amorphous In-Ga-Zn oxide (In:Ga:Zn = 1:4:1), O atom (bonded to 1 In, 2 Ga and 1 Zn; to 1 In, 1 Ga and 1 Zn without the defect; 2.48 Å from the defect) at an O vacancy holding one H (charge -1; as H on metal; the missing O was bonded to 1 In, 1 Ga and 1 Zn; nearest metals Ga at 1.5 Å, In at 1.8 Å, Zn at 2.3 Å, In at 3.4 Å and Ga at 3.6 Å) / HSE06 on r2SCAN geometries (remark: such values missed their lab check; a learned potential made the glass; metals trap two of the electrons, and in HSE06 such forms are almost never as stable as charge +1) / quadrupole coupling C_Q of ¹⁷O -3.51 MHz
amorphous phase of In-Ga-Zn-O with 2:3:1 cation stoichiometry, O atom (bonded to 2 In and 2 Ga at 1.96 to 2.35 Å), quenched structure 3, no defects / LAK on r2SCAN geometries (remark: such values missed their lab check; a learned potential made the glass) / quadrupole coupling C_Q of ¹⁷O -3.64 MHz
amorphous phase of In-Ga-Zn-O with 2:1:3 cation stoichiometry, O atom (bonded to 1 In, 1 Ga and 2 Zn; 2.99 Å from the defect) at an O vacancy (charge 0; the missing O was bonded to 1 In and 3 Zn; nearest metals In at 1.4 Å, Zn at 1.9 Å, Zn at 2.0 Å, Zn at 2.2 Å and Zn at 3.2 Å) / DFT (r2SCAN) (remark: such values missed their lab check; a learned potential made the glass) / quadrupole coupling C_Q of ¹⁷O -1.88 MHz / field-gradient asymmetry η 0.74
gallium zinc oxide (amorphous, 5 Ga per 1 Zn), O atom (bonded to 2 Ga and 1 Zn; 3.29 Å from the defect) at interstitial H (charge +1; as a hydroxyl; nearest metals Ga at 2.4 Å, Ga at 2.4 Å, Ga at 2.6 Å, Zn at 2.7 Å and Zn at 3.1 Å) / DFT (r2SCAN) (remark: such values missed their lab check; a learned potential made the glass) / quadrupole coupling C_Q of ¹⁷O 4.37 MHz / field-gradient asymmetry η 0.19
indium gallium oxide (amorphous, 1 In per 2 Ga), O atom (bonded to 1 In and 2 Ga; 2.32 Å from the defect) at interstitial H (charge -1; as a hydroxyl; nearest metals Ga at 2.4 Å, Ga at 2.6 Å, In at 2.6 Å, Ga at 2.7 Å and In at 3.0 Å) / LAK on r2SCAN geometries (remark: such values missed their lab check; a learned potential made the glass; metals trap two of the electrons, and in HSE06 such forms are almost never as stable as charge +1) / quadrupole coupling C_Q of ¹⁷O 4.77 MHz
indium zinc oxide (amorphous, 2 In per 1 Zn), O atom (neighbours Zn at 1.94 Å (which has 4 O), In at 2.05 Å (4 O), In at 2.10 Å (5 O); 3.28 Å from the defect) at an O vacancy holding one H (charge +1; as H on metal; the missing O was bonded to 1 In and 2 Zn; nearest metals Zn at 1.9 Å, In at 1.9 Å, Zn at 2.4 Å, In at 3.4 Å and In at 3.5 Å) / DFT (r2SCAN) (remark: such values missed their lab check; a learned potential made the glass; the sign means little, as η is near 1) / quadrupole coupling C_Q of ¹⁷O -3.22 MHz / field-gradient asymmetry η 0.98
amorphous In-Ga-Zn oxide (In:Ga:Zn = 1:3:6), O atom (bonded to 1 Ga and 3 Zn; 3.12 Å from the defect) at an O vacancy holding one H (charge +1; as H on metal; the missing O was bonded to 4 Zn; nearest metals Zn at 2.0 Å, Zn at 2.0 Å, Zn at 2.9 Å, Zn at 2.9 Å and Zn at 3.3 Å) / LAK on r2SCAN geometries (remark: such values missed their lab check; a learned potential made the glass) / quadrupole coupling C_Q of ¹⁷O -1.88 MHz
gallium zinc oxide (amorphous, 1 Ga per 1 Zn), O atom (bonded to 1 Ga and 2 Zn; 3.87 Å from the defect) at an O vacancy holding two H (charge +2; as one H on metal and a hydroxyl; the missing O was bonded to 2 Ga and 1 Zn; nearest metals Ga at 1.7 Å, Ga at 1.9 Å, Zn at 2.3 Å, Zn at 2.7 Å and Ga at 3.4 Å) / DFT (r2SCAN) (remark: such values missed their lab check; a learned potential made the glass) / quadrupole coupling C_Q of ¹⁷O 5.16 MHz / field-gradient asymmetry η 0.43
InGaZnO4 (amorphous, quench rate = 3 K/ps), O atom (bonded to 1 In, 1 Ga and 1 Zn; to 2 In, 1 Ga and 1 Zn without the defect; 3.21 Å from the defect) at an O vacancy (charge +2; the missing O was bonded to 1 In and 1 Ga; nearest metals In at 2.3 Å, Zn at 2.9 Å, Ga at 3.1 Å, In at 3.2 Å and In at 3.3 Å) / LAK on r2SCAN geometries (remark: such values missed their lab check; a learned potential made the glass; includes a lasting rearrangement of the glass; the sign means little, as η is near 1) / quadrupole coupling C_Q of ¹⁷O -3.55 MHz
indium zinc oxide (amorphous, 1 In per 2 Zn), O atom (bonded to 2 In and 2 Zn at 1.96 to 2.16 Å), quenched structure 3, no defects / r2SCAN with semicore states (remark: such values missed their lab check; a learned potential made the glass) / quadrupole coupling C_Q of ¹⁷O 1.78 MHz
indium gallium oxide (amorphous, 1 In per 5 Ga), O atom (bonded to 3 Ga at 1.88 to 1.92 Å), quenched structure 4, no defects / r2SCAN with semicore states (remark: such values missed their lab check; a learned potential made the glass) / quadrupole coupling C_Q of ¹⁷O 5.46 MHz
indium zinc oxide (amorphous, 1 In per 3 Zn), O atom (bonded to 4 Zn; to 1 In and 3 Zn without the defect; 3.24 Å from the defect) at an O vacancy (charge +2; the missing O was bonded to 3 In and 1 Zn; nearest metals In at 2.0 Å, Zn at 2.3 Å, In at 2.4 Å, In at 2.7 Å and In at 3.5 Å) / DFT (r2SCAN) (remark: such values missed their lab check; a learned potential made the glass; includes a lasting rearrangement of the glass) / quadrupole coupling C_Q of ¹⁷O 4.41 MHz / field-gradient asymmetry η 0.79